Computed values

formula & symmetry & system & theory & remark & result \\
\hline
non-crystalline In–Ga–Zn oxide with [In]:[Ga]:[Zn] = 1:2:1 & - & Ga atom (bonded to 4 O; to 5 O without the defect; 2.49 Å from the defect) at an O vacancy (charge 0; the missing O was bonded to 1 In, 2 Ga and 1 Zn; nearest metals Ga at 1.6 Å, In at 1.7 Å, Ga at 2.5 Å, Zn at 2.6 Å and In at 3.8 Å) & LAK on r2SCAN geometries & such values missed their lab check; a learned potential made the glass & quadrupole coupling C_Q of ⁷¹Ga -23.2 MHz \\
dissociation step [AuCl$_{2}$(H$_{2}$O)$_{2}$]⁺ = [AuCl$_{2}$(OH)(H$_{2}$O)] + H⁺ (aqueous) & - & - & DLPNO-CCSD(T)/CBS//B3LYP-D4 plus ωB97M-V/SMD solvation with no outer waters and a literature proton hydration energy & the same calculation in ωB97M-V/SMD missed its lab check; the method's mean absolute error on like measurements is 4.4 log units & pKa at 25 °C -6.5 \\
wet-chemical Ge-H bond oxidation by aqueous H$_{2}$O$_{2}$ in a Ge(SiH$_{3}$)$_{2}$F-H cluster representing SiGe & - & extra explicit H2O: 3, etchant: 1 mol/L, reaction type: multistep oxidation & r2SCAN-D4/SMD//B3LYP-D4 & this method missed its lab check; the change with temperature is unreliable; ωB97M-V's barriers for Ge and SiGe are far above those from measured etch rates & log10 of the Eyring rate per bond in s⁻¹ (80 °C, 1 mol/L of etchant) -3.1 \\
the gas-phase dissociation BCl2(OEt)⁺ → BCl2⁺ + OEt & - & - & ωB97M-V//ωB97X-D3(BJ) & not checked against measurements; a structure keeps a stray imaginary mode & dissociation energy at 0 K 2.44 eV \\
non-crystalline In–Ga–Zn oxide with [In]:[Ga]:[Zn] = 4:1:1 & - & O atom (bonded to 4 In; 2.54 Å from the defect) (the lower in coupling of 2 such) at interstitial H (charge -1; as H on metal; nearest metals In at 1.7 Å, In at 2.1 Å, In at 3.1 Å, Ga at 3.2 Å and Ga at 3.4 Å) & LAK on r2SCAN geometries & such values missed their lab check; a learned potential made the glass; usually not the lowest form at this charge & quadrupole coupling C_Q of ¹⁷O -1.26 MHz \\
gaseous GeCl2(NEt2) & - & name: dichloro(diethylamido)germanium & PBE0-D3(BJ)//ωB97X-D3(BJ) & not checked against measurements; the ion is at best metastable & adiabatic ionization energy 7.25 eV \\
surface step AlH(N(CH$_{3}$)$_{2}$)* → AlH* + N(CH$_{3}$)$_{2}$* on the Al/Rh-terminated RhAl(110) surface & - & - & harmonic transition-state theory on r2SCAN+rVV10//rev-vdW-DF2 & the same calculation in rev-vdW-DF2 missed its lab check on barriers & log10 of the forward rate constant in s⁻¹ (200 °C) 0.5; log10 of the forward rate constant in s⁻¹ (300 °C) 2.4; log10 of the forward rate constant in s⁻¹ (400 °C) 3.7; log10 of the backward rate constant in s⁻¹ (300 °C, per site at unit coverages) 10.8 \\
reaction Mo(CH2CHCH2)Cp(CO)2(g) → Mo(s) + CH2CCH2(g) + 5/2 C2H2(g) + 2 CO(g) + 1/2 H2(g) & - & - & ωB97M-V with measured sublimation enthalpies & this method missed its lab check & reaction enthalpy at 298 K 6.79 eV \\
chlorinated m-HfO$_{2}$(-111), Cl areal density 9.2 × 10¹⁴ cm⁻² & - & ligand transfer Cl* + BBr3 → Br* + BClBr2, which hands Br to a top Hf atom (originally bonded to 4 O and 3 Cl), 1.31 nm² slab cell & rev-vdW-DF2//r2SCAN+rVV10 & not checked against measurements; a far lower form of the product probably exists; includes the strain of a crowded layer & reaction energy (from the separated reactants to the separated products) -0.04 eV; reaction energy (from the separated reactants to the adsorbed products, before desorption) -0.31 eV; desorption energy of the gaseous product 0.26 eV \\
aqueous cleavage of the Si-Si bond of SiH2(OH)-SiH2BH3⁻ (a cluster model of boron-doped silicon) by F⁻ & - & 3 added explicit waters, c(etchant) = 1 mol/L, along the associative path & ωB97M-V/SMD//B3LYP-D4 & this method missed its lab check; continuum solvation is poor at so high a charge & Gibbs energy barrier at 25 °C (largest rise from the reactants or any minimum reached first) 126.2 kJ/mol; log10 of the Eyring rate per bond in s⁻¹ (25 °C, 1 mol/L of etchant) -9.3; log10 of the second-order Eyring rate constant per bond in L mol⁻¹ s⁻¹ (25 °C, dilute limit) -9.3 \\
clean AlN(10-10) slab & - & C atom (bonded to 2 O, and to N of the surface) of intact adsorbed CO2, at a coverage of 1.08/nm² & HSE06 ΔSCF on r2SCAN+rVV10 geometries & its lab check passed, but had no case like this; less sure, as electrons probably drifted into a level that the hole pulls down & core-level C 1s binding energy (from the vacuum level of the adsorbate-free surface, calibrated to one measured line) 294.46 eV \\
β-phase Si$_{3}$N$_{4}$ (0001) surface with areal densities of 6.0 NH$_{2}$/nm² and 6.0 NH/nm² & - & band of the C-H stretch of CH2 bonded to C and N (the higher in wavenumber of 2 such; 2 modes per cell) at the reacting site after the step N-H* + Hf(NEtMe)4 → N-Hf(NEtMe)3* + HNEtMe, 1.5 nm² per periodic cell & r2SCAN+rVV10 & such values missed their lab check in r2SCAN+rVV10; the product may have lower forms & harmonic wavenumber (intensity-weighted mean) 3042 cm-1; anharmonic wavenumber (Morse estimate) 2908 cm-1; harmonic wavenumber with D in place of H 2241 cm-1 \\
C at the coincidence interface of Ir(111) with two sheets of graphene & - & most stable interstitial site, one solute atom per 0.83 nm², matched at 13:16 surface cells, rotated by 13.9°, graphene strained by -0.5% and -0.5% & r2SCAN+rVV10 & not checked against measurements; an idealized interface, with no sites tried inside the graphene & segregation energy from an interstitial site in bulk Ir (negative if bound) -2.26 eV \\
amorphous InGaZnO$_{4}$ & - & Ga atom (bonded to 4 O at 1.83 to 1.88 Å), defect-free, melt-quenched sample 4 & HSE06 on r2SCAN geometries & such values missed their lab check; a learned potential made the glass & quadrupole coupling C_Q of ⁷¹Ga 16.1 MHz \\
gaseous WSCl4 & - & name: tetrachlorosulfidotungsten & B2GP-PLYP-D3(BJ)//ωB97X-D3(BJ) & not checked against measurements & vertical ionization energy 10.87 eV; adiabatic ionization energy 10.06 eV; vertical electron affinity 3.02 eV; adiabatic electron affinity 3.24 eV; anion vertical detachment energy 3.36 eV \\
gas-phase reaction AuCl → Au + Cl & - & - & a collision-limit estimate on ωB97M-V//PBE0-D3(BJ) & not checked against measurements & log10 of an upper bound on the high-pressure rate constant in s⁻¹ (200 °C) -17.3; log10 of an upper bound on the high-pressure rate constant in s⁻¹ (300 °C) -11.7; log10 of an upper bound on the high-pressure rate constant in s⁻¹ (400 °C) -7.8 \\
aqueous cleavage of the Si-Si bond of SiH2-SiH2 in the ring SiH2(SiH2)3 (a cluster model of amorphous silicon) by HF & - & 3 added explicit waters, c(etchant) = 1 mol/L, along the associative path & ωB97M-V/SMD//B3LYP-D4 & this method missed its lab check & electronic energy of the product complex relative to the separated reactants -145.0 kJ/mol \\
isolated Ag⁰–Ir⁰ atom pair & - & lowest electronic state found, head-on collision, vs. center-of-mass energy & scalar-relativistic ωB97M-V & not checked against measurements; lacks spin-orbit coupling, which matters here & distance of closest approach (at 1 eV) 2.028 Å; distance of closest approach (at 3 eV) 1.923 Å; distance of closest approach (at 10 eV) 1.727 Å; distance of closest approach (at 30 eV) 1.491 Å; distance of closest approach (at 100 eV) 1.218 Å \\
isolated V⁰–Xe⁰ atom pair & - & lowest electronic state found, head-on collision, vs. center-of-mass energy & scalar-relativistic Hartree-Fock & not checked against measurements & distance of closest approach (at 1 eV) 2.734 Å; distance of closest approach (at 3 eV) 2.247 Å; distance of closest approach (at 10 eV) 1.852 Å; distance of closest approach (at 30 eV) 1.509 Å; distance of closest approach (at 100 eV) 1.165 Å; distance of closest approach (at 300 eV) 0.885 Å \\
β-Ga$_{2}$O$_{3}$ & C2/m & H in an interstitial position complexed with the O vacancy, at the O site with 3 Ga neighbors (average distance 1.91 Å), spin moment 1 μB in the +2 charge state and 0 μB in the +1 charge state, with the +2 charge state in a metastable structure & HISS & one charge is never the lowest (negative U); the pair isn't bound at some charges; this method missed its lab check & transition level above valence band (+2/+1) 0.47 eV; transition level below conduction band (+2/+1) 4.92 eV \\
LuNi$_{2}$B$_{2}$C & I4/mmm & at the r2SCAN equilibrium geometry & LAK & - & product ρλ of resistivity and mean free path (constant mean free path, along a) 9.76 ×10⁻¹⁶ Ω m²; product ρλ of resistivity and mean free path (constant mean free path, along c) 9.73 ×10⁻¹⁶ Ω m²; product ρλ of resistivity and mean free path (constant mean free path, from the conductivity's mean over directions) 9.75 ×10⁻¹⁶ Ω m² \\
reactant complex of the gas-phase protolysis Rh(acac)(cod) + CH3OH → Rh(CH3O)(cod) + Hacac & - & singlet; Hacac: acetylacetone (enol), acac: acetylacetonate, cod: 1,5-cyclooctadiene & ωB97X-D3(BJ) & - & H-O distance (bond that the reaction forms) 1.95 Å; H-O Mayer bond order (bond that the reaction forms) 0.04 \\
the reaction Al(N(CH3)2)2* → Al(N(CH3)2)* + N(CH3)2* on Al-terminated Al3Ti(110) & - & - & harmonic transition-state theory on optB88-vdW//rev-vdW-DF2 & the same calculation in rev-vdW-DF2 missed its lab check on barriers & log10 of the forward rate constant in s⁻¹ (200 °C) 1.7; log10 of the forward rate constant in s⁻¹ (300 °C) 3.8; log10 of the forward rate constant in s⁻¹ (400 °C) 5.3; log10 of the backward rate constant in s⁻¹ (300 °C, per site at unit coverages) 9.1 \\
CH3I adsorbed on Si/Ti-terminated Ti5Si3(0001) & - & - & optB88-vdW//rev-vdW-DF2 & the same calculation in rev-vdW-DF2 missed its lab check on binding energies; the program warned about an electronic state; some starts fell apart, so it may be short-lived & harmonic free energy of adsorption at 10 Pa (200 °C) -0.13 eV; harmonic free energy of adsorption at 10 Pa (300 °C) 0.09 eV; harmonic free energy of adsorption at 10 Pa (400 °C) 0.30 eV \\